Pd7Ag4Ge6 (space group Im-3m) was studied in a learned potential, quasi-harmonic to first order, on a structure that the potential relaxed and DFT didn't, where its α<sub>c</sub> (300 K, MLIP) equals 15.1 ppm/°C.

Within a learned potential, quasi-harmonic to first order, on a structure that the potential relaxed and DFT didn't, hexagonal LuVC<sub>2</sub> (space group P6<sub>3</sub>/mmc, hexagonal) is found to have an α<sub>c</sub> (300 K, MLIP) of 5.7 ppm/°C.

orthorhombic BeB<sub>2</sub>C<sub>2</sub> (space group Pmmn, orthorhombic) was studied in a learned potential, quasi-harmonic to first order, on a structure that the potential relaxed and DFT didn't, where its α<sub>c</sub> (300 K, MLIP) equals 1.2 ppm/°C.

YRhB4 (space group Cmmm) was studied in a learned potential, quasi-harmonic to first order, on a structure that the potential relaxed and DFT didn't, where its α<sub>c</sub> (300 K, MLIP) equals 9.6 ppm/°C.